1. alumotantite (aluminum tantalate): a search for hops corrected in HSE06 (with a learned potential, which alone relaxed some or all structures) HSE06-calculated migration energy Em for 3D diffusion of H_i 1.496 eV
2. cubic Sc3Ga5O12 [No. 230]: a search for hops corrected in HSE06 (with a learned potential, which alone relaxed some or all structures) HSE06-calculated migration energy Em for 3D diffusion of H_i 0.625 eV
3. trigonal LaNb7O19 [No. 150]: a search for hops corrected in HSE06 (with a learned potential, which alone relaxed some or all structures) (remark: here with no correction for the supercell's size) HSE06-calculated migration energy Em for 3D diffusion of H_i 1.537 eV
4. cubic Sc3GaO6 [No. 206], ion: H, by: interstitial, directions: 3: HSE06 (on a learned potential's structures, which DFT didn't relax again where its forces were small, with any size correction from that potential's own relaxations, and in HSE06's lattice) HSE06-calculated migration energy Em for 3D diffusion of H_i 0.804 eV
5. lanthanum stannate pyrochlore, ion: H, by: interstitial, directions: 3: a search for hops corrected in HSE06 (with a learned potential, which alone relaxed some or all structures) HSE06-calculated migration energy Em for 3D diffusion of H_i 0.729 eV
6. hexagonal Nd3WO6(BO3) [No. 173]: HSE06 (on a learned potential's structures, which DFT didn't relax again where its forces were small, with any size correction from that potential's own relaxations, and in HSE06's lattice) HSE06-calculated migration energy Em for 3D diffusion of H_i 1.147 eV
7. monoclinic Ba2NdV3O11 [No. 14]: HSE06 (on a learned potential's structures, which DFT didn't relax again where its forces were small, with any size correction from that potential's own relaxations, and in HSE06's lattice) HSE06-calculated migration energy Em for 3D diffusion of H_i 0.792 eV
8. langasite-type La3Ga5HfO14, ion: H, by: interstitial, directions: 3: a search for hops corrected in HSE06 (with a learned potential, which alone relaxed some or all structures) HSE06-calculated migration energy Em for 3D diffusion of H_i 0.662 eV